{"formula": "C5H7BrO2Pd", "sg": "P-1", "xc": "r²SCAN+rVV10", "energy above hull [meV/atom]": 204, "cohesive energy [eV/atom]": 4.46, "density [g/cm³]": 2.72}